Computed values

LAK on r²SCAN geometries predicts that an O atom (bonded to 1 In and 3 Zn; 3.73 Å from the defect) at an O vacancy (charge +2; the missing O was bonded to 3 Ga; nearest metals Ga at 1.9 Å, Ga at 1.9 Å, Ga at 2.4 Å, Zn at 2.7 Å and Zn at 3.1 Å) in amorphous indium gallium zinc oxide with an atomic ratio of In:Ga:Zn = 1:3:2 (remark: such values missed their lab check; a learned potential made the glass) has a ¹⁷O quadrupolar coupling constant C_Q of 2.08 MHz. r²SCAN+rVV10 gives a cluster of 2 Ta atoms on the bare GaN(101̄0) surface (lowest-energy flat-lying configuration) a min. d(Ta–Ta), intracluster of 2.83 Å, a d_min(N_surf) of 1.91 Å, an overall charge state of the cluster from Bader charge analysis of 2.60 e, a Hirshfeld net spin population N↑ − N↓ of the cluster of 1.7 Bohr magnetons and a cluster–substrate binding energy excluding the relaxation of the detached cluster (positive = bound) of 9.30 eV. optB88-vdW//rev-vdW-DF2 predicts that the reaction HCHO* → CH2* + O* on N/Ti-terminated TiN(100) (remark: the same calculation in rev-vdW-DF2 missed its lab check; the barrier may be too low, as DFT didn't follow the whole path) has a forward activation barrier from the adsorbed reactant of 0.94 eV and a transition-state level on the energy profile, with the gas-phase reactant as zero of -0.46 eV. HSE06 predicts that a Si dangling bond (backed by two N and one O) with added O near the interface of Si4O5N2 on Si(001) (1.9 Å into the amorphous Si4O5N2 from interface 1) (remark: one site in one model; the passivant also bonds to other atoms) has a total spin magnetization in charge state -1 of 0.00 Bohr magnetons, a nearest-neighbour distance of the O atom (O–Si), q = -1 of 1.579 Å and a q_IAO(O), charge state -1 of -0.94 e. r²SCAN-D4//ωB97X-D3(BJ) gives the gas-phase dissociation Mg(OH)(OtBu) → Mg(OH) + OtBu (remark: not checked against measurements) a bond dissociation energy at 0 K of 3.87 eV. RPBE on r²SCAN geometries predicts that dissolved W in RuTi in Pm-3m (rich limits set by the pure elements or spontaneous vacancies, ignoring other compounds) (remark: the same calculation in r2SCAN missed its lab check; this route is in doubt) has an activation energy for Ru-vacancy-mediated diffusion at equilibrium under Ru-rich conditions, referenced to the most stable site of 7.65 eV and an equilibrium activation energy for diffusion by the Ru vacancy mechanism, relative to its most stable site (Ti-rich limit) of 5.04 eV. r²SCAN predicts that Sn on Hf's site next to a vacancy of O in monoclinic HfO2 in P21/c (on the O site with 3 Hf neighbours at a mean 2.08 Å, net spin 0 μB at charge 0 and 1 μB at charge -1) (remark: from an extrapolated curve; such values missed their lab check) has an energy released on relaxing charge state -1 from the equilibrium geometry of charge state 0 to its own of 0.89 eV and a Huang–Rhys factor for lattice relaxation after the charge-state change 0 → -1, evaluated in charge state -1 of 29. PBE0-D3(BJ)//ωB97X-D3(BJ) gives the gas-phase dissociative electron attachment e⁻ + SnMe3(NHtBu) → SnMe3 + NHtBu⁻ (remark: not checked against measurements) a minimum energy thermochemically required for the reaction at 0 K of 2.31 eV.